PBEsol on r²SCAN+rVV10 geometries run on shorted metal-ferroelectric-metal structure of Pca2_1 ZrO2(001) with Zr-terminated ZrB2(0001) as top and bottom electrodes, 8 cation planes thick, AlB2-type ZrB2 strained to fit the film, abrupt single-domain model, polarization counted from cubic fluorite (remark: the same calculation in r2SCAN+rVV10 missed its lab check; includes any change in the interface's bonding) finished: electron barrier with polarization pointing away from the electrode minus that with it pointing toward the electrode = 0.41 eV
PBEsol with a finer k-mesh on r²SCAN+rVV10 geometries run on shorted FeCAP made of (001)-oriented Pca21 Hf0.5Zr0.5O2 and Mo(110) electrodes, 8 cation planes thick, ordered alloy, bcc Mo strained to fit the film, abrupt single-domain model, polarization counted from cubic fluorite, with Hf in place of all the outermost cations at its top interface, at the top electrode (remark: the same calculation in r2SCAN+rVV10 missed its lab check; includes any change in the interface's bonding) finished: electron barrier with polarization pointing away from the electrode minus that with it pointing toward the electrode = 0.00 eV
TASK on r²SCAN+rVV10 geometries run on shorted metal-ferroelectric-metal structure of Pca2_1 HfO2(001) with Nb-terminated NbN(111) as top and bottom electrodes, 8 cation planes thick, rock-salt NbN strained to fit the film, abrupt single-domain model, polarization counted from cubic fluorite (remark: the same calculation in r2SCAN+rVV10 missed its lab check; includes any change in the interface's bonding) finished: electron barrier with polarization pointing away from the electrode minus that with it pointing toward the electrode = -0.90 eV
RPBE on r²SCAN+rVV10 geometries run on a shorted capacitor of wurtzite Al0.67Sc0.33N (0001) on Pt(111) and under W(110), 8 cation planes thick, ordered alloy with zigzag chains of the rarer cation, fcc Pt and bcc W strained to fit the film, abrupt single-domain model, at the top electrode (remark: the same calculation in r2SCAN+rVV10 missed its lab check; an electrode reconstructed; includes any change in the interface's bonding) finished: electron barrier with polarization pointing away from the electrode minus that with it pointing toward the electrode = -0.39 eV
r²SCAN+rVV10 run on wurtzite-phase Al0.86Sc0.14N(0001) layer between two rhodium (111) contacts held at the same potential, 8 cation planes thick, ordered alloy with zigzag chains of the rarer cation, fcc Rh strained to fit the film, abrupt single-domain model (remark: this method missed its lab check; includes any change in the interface's bonding) finished: electron barrier with polarization pointing away from the electrode minus that with it pointing toward the electrode = -0.09 eV, effective screening length of the metal–ferroelectric interface = -0.003 Å
LDA on r²SCAN+rVV10 geometries run on wurtzite ZnO(0001) film sandwiched between O-terminated IrO2(101) electrodes under short-circuit conditions, 8 cation planes thick, rutile IrO2 strained to fit the film, abrupt single-domain model (remark: the same calculation in r2SCAN+rVV10 missed its lab check; sensitive to spin; a band edge is near the Fermi level in r2SCAN+rVV10, so carriers may spill into the film; includes any change in the interface's bonding) finished: electron barrier with polarization pointing away from the electrode minus that with it pointing toward the electrode = 0.61 eV
TASK on r²SCAN+rVV10 geometries run on wurtzite-phase Al0.67Sc0.33N(0001) layer between two tungsten (110) contacts held at the same potential, 8 cation planes thick, ordered alloy with zigzag chains of the rarer cation, bcc W strained to fit the film, abrupt single-domain model, with 1/3 N removed for each outermost cation at its top interface, at the bottom electrode (remark: the same calculation in r2SCAN+rVV10 missed its lab check; includes any change in the interface's bonding) finished: electron barrier with polarization pointing away from the electrode minus that with it pointing toward the electrode = -0.53 eV
LDA on r²SCAN+rVV10 geometries run on wurtzite Ga0.67Sc0.33N(0001) film sandwiched between Zr-terminated ZrN(111) electrodes under short-circuit conditions, 8 cation planes thick, ordered alloy with zigzag chains of the rarer cation, rock-salt ZrN strained to fit the film, single domain (remark: the same calculation in r2SCAN+rVV10 missed its lab check; an interface reacted; carriers spilled into the film in r2SCAN+rVV10, so barriers and fields reflect a pinned band edge, not the interface; includes any change in the interface's bonding) finished: electron barrier with polarization pointing away from the electrode minus that with it pointing toward the electrode = -1.19 eV
spin-polarized r²SCAN+rVV10 on geometries relaxed without spin run on a shorted capacitor of polar (Pca21) Hf0.5Zr0.5O2 (001) between Ti-ended TiN(111) electrodes, 8 cation planes thick, ordered alloy, rock-salt TiN strained to fit the film, abrupt single-domain model, polarization counted from cubic fluorite, with La in place of all the outermost cations and 1/2 O removed for each outermost cation at its top interface, at the bottom electrode (remark: the same calculation in r2SCAN+rVV10 missed its lab check; sensitive to spin; includes any change in the interface's bonding) finished: electron barrier with polarization pointing away from the electrode minus that with it pointing toward the electrode = 0.53 eV
RPBE on r²SCAN+rVV10 geometries run on short-circuited WSi2/o-Hf0.5Zr0.5O2/WSi2 heterostructure (polar Pca2_1 phase, Si-terminated electrodes, all layers (001)-oriented), 8 cation planes thick, ordered alloy, tetragonal WSi2 strained to fit the film, abrupt single-domain model, polarization counted from cubic fluorite (remark: the same calculation in r2SCAN+rVV10 missed its lab check; includes any change in the interface's bonding) finished: electron barrier with polarization pointing away from the electrode minus that with it pointing toward the electrode = -0.88 eV
TASK on r²SCAN+rVV10 geometries run on a shorted capacitor of wurtzite Al0.67Sc0.33N (0001) on Mo(110) and under W(110), 8 cation planes thick, ordered alloy with zigzag chains of the rarer cation, bcc Mo and bcc W strained to fit the film, abrupt single-domain model, at the top electrode (remark: the same calculation in r2SCAN+rVV10 missed its lab check; includes any change in the interface's bonding) finished: electron barrier with polarization pointing away from the electrode minus that with it pointing toward the electrode = -0.59 eV
r²SCAN+rVV10 run on shorted FeCAP made of (001)-oriented Pca21 ZrO2 and Mo(110) electrodes, 8 cation planes thick, bcc Mo strained to fit the film, abrupt single-domain model, polarization counted from cubic fluorite, with 1/2 H added for each outermost cation at its top interface, at the bottom electrode (remark: this method missed its lab check; includes any change in the interface's bonding) finished: electron barrier with polarization pointing away from the electrode minus that with it pointing toward the electrode = 0.02 eV, effective screening length of the metal–ferroelectric interface = 0.002 Å
RPBE on r²SCAN+rVV10 geometries run on slab of hexagonal wurtzite Zn0.67Mg0.33O(0001) in contact on both sides with the B-terminated surface of short-circuited ZrB2(0001) electrodes, 8 cation planes thick, ordered alloy with zigzag chains of the rarer cation, AlB2-type ZrB2 strained to fit the film, abrupt single-domain model (remark: the same calculation in r2SCAN+rVV10 missed its lab check; carriers spilled into the film in r2SCAN+rVV10, so barriers and fields reflect a pinned band edge, not the interface; includes any change in the interface's bonding) finished: electron barrier with polarization pointing away from the electrode minus that with it pointing toward the electrode = -2.15 eV
PBEsol on r²SCAN+rVV10 geometries run on a shorted capacitor of polar (Pca21) Hf0.5Zr0.5O2 (001) between O-ended IrO2(100) electrodes, 8 cation planes thick, ordered alloy, rutile IrO2 strained to fit the film, abrupt single-domain model, polarization counted from cubic fluorite, with 1/2 O removed and 1/2 F added for each outermost cation at its top interface, at the top electrode (remark: the same calculation in r2SCAN+rVV10 missed its lab check; an electrode reconstructed; includes any change in the interface's bonding) finished: electron barrier with polarization pointing away from the electrode minus that with it pointing toward the electrode = 0.81 eV
RPBE on r²SCAN+rVV10 geometries run on shorted metal-insulator-metal capacitor with TiC(110) electrodes and a wurtzite AlN(0001) dielectric, 8 cation planes thick, rock-salt TiC strained to fit the film, single domain (remark: the same calculation in r2SCAN+rVV10 missed its lab check; an electrode reconstructed; an interface reacted; includes any change in the interface's bonding) finished: electron barrier with polarization pointing away from the electrode minus that with it pointing toward the electrode = 0.39 eV
LDA on r²SCAN+rVV10 geometries run on wurtzite Ga0.67Sc0.33N(0001) film sandwiched between Ru-terminated RuAl(001) electrodes under short-circuit conditions, 8 cation planes thick, ordered alloy with zigzag chains of the rarer cation, CsCl-type RuAl strained to fit the film, single domain (remark: the same calculation in r2SCAN+rVV10 missed its lab check; an interface reacted; includes any change in the interface's bonding) finished: electron barrier with polarization pointing away from the electrode minus that with it pointing toward the electrode = 0.52 eV
PBEsol with a finer k-mesh on r²SCAN+rVV10 geometries run on wurtzite-phase Al0.67Sc0.33N(0001) layer between two molybdenum (110) contacts held at the same potential, 8 cation planes thick, ordered alloy with zigzag chains of the rarer cation, bcc Mo strained to fit the film, abrupt single-domain model, with Al in place of the metal of the electrode's first plane at its top interface, at the bottom electrode (remark: the same calculation in r2SCAN+rVV10 missed its lab check; an electrode reconstructed; includes any change in the interface's bonding) finished: electron barrier with polarization pointing away from the electrode minus that with it pointing toward the electrode = -0.39 eV
RPBE on r²SCAN+rVV10 geometries run on FE Hf0.5Zr0.5O2(111) (Pca2_1) between (111)-oriented platinum plates with no voltage across them, 6 cation planes thick, ordered alloy, fcc Pt strained to fit the film, abrupt single-domain model, polarization counted from cubic fluorite, with 1/2 O added for each outermost cation at its top interface, at the bottom electrode (remark: the same calculation in r2SCAN+rVV10 missed its lab check; an electrode reconstructed; includes any change in the interface's bonding) finished: electron barrier with polarization pointing away from the electrode minus that with it pointing toward the electrode = 0.20 eV
LDA on r²SCAN+rVV10 geometries run on shorted FeCAP made of (001)-oriented Pca21 Hf0.5Zr0.5O2 and Pd(111) electrodes, 8 cation planes thick, ordered alloy, fcc Pd strained to fit the film, abrupt single-domain model, polarization counted from cubic fluorite (remark: the same calculation in r2SCAN+rVV10 missed its lab check; the electrode is strained by up to 5.4%; includes any change in the interface's bonding) finished: electron barrier with polarization pointing away from the electrode minus that with it pointing toward the electrode = -0.62 eV
spin-polarized r²SCAN+rVV10 on geometries relaxed without spin run on CoAl(110)/Pca2_1-HfO2(001)/CoAl(110) heterostructure under short-circuit boundary conditions, 8 cation planes thick, CsCl-type CoAl strained to fit the film, abrupt single-domain model, polarization counted from cubic fluorite (remark: the same calculation in r2SCAN+rVV10 missed its lab check; the electrode is strained by up to 7.3%; includes any change in the interface's bonding) finished: electron barrier with polarization pointing away from the electrode minus that with it pointing toward the electrode = -1.35 eV
spin-polarized r²SCAN+rVV10 on geometries relaxed without spin run on shorted metal-ferroelectric-metal structure of Pca2_1 ZrO2(001) with Ti-terminated TiN(111) as top and bottom electrodes, 8 cation planes thick, rock-salt TiN strained to fit the film, abrupt single-domain model, polarization counted from cubic fluorite, with 1/2 O added for each outermost cation at its top interface, at the bottom electrode (remark: the same calculation in r2SCAN+rVV10 missed its lab check; a band edge is near the Fermi level in r2SCAN+rVV10, so carriers may spill into the film; electrons in the film probably pin an interface's barrier; includes any change in the interface's bonding) finished: electron barrier with polarization pointing away from the electrode minus that with it pointing toward the electrode = 0.63 eV
r²SCAN+rVV10 run on shorted FeCAP made of (001)-oriented Pca21 ZrO2 and W(110) electrodes, 8 cation planes thick, bcc W strained to fit the film, abrupt single-domain model, polarization counted from cubic fluorite, with 1/2 O removed and 1/2 N added for each outermost cation at its top interface, at the bottom electrode (remark: this method missed its lab check; includes any change in the interface's bonding) finished: electron barrier with polarization pointing away from the electrode minus that with it pointing toward the electrode = -0.36 eV, effective screening length of the metal–ferroelectric interface = -0.029 Å
RPBE on r²SCAN+rVV10 geometries run on shorted FeCAP made of (111)-oriented Pca21 Hf0.5Zr0.5O2 and Ru(0001) electrodes, 6 cation planes thick, ordered alloy, hcp Ru strained to fit the film, abrupt single-domain model, polarization counted from cubic fluorite, with Mo in place of all the outermost cations and 1 O added for each outermost cation at its top interface, at the bottom electrode (remark: the same calculation in r2SCAN+rVV10 missed its lab check; rough, as the potential in the film isn't linear; includes any change in the interface's bonding) finished: electron barrier with polarization pointing away from the electrode minus that with it pointing toward the electrode = -0.10 eV
RPBE on r²SCAN+rVV10 geometries run on shorted FeCAP made of (111)-oriented Pca21 ZrO2 and Ru(0001) electrodes, 6 cation planes thick, hcp Ru strained to fit the film, abrupt single-domain model, polarization counted from cubic fluorite, with 1/2 O removed and 1/2 F added for each outermost cation at its top interface, at the top electrode (remark: the same calculation in r2SCAN+rVV10 missed its lab check; includes any change in the interface's bonding) finished: electron barrier with polarization pointing away from the electrode minus that with it pointing toward the electrode = -0.31 eV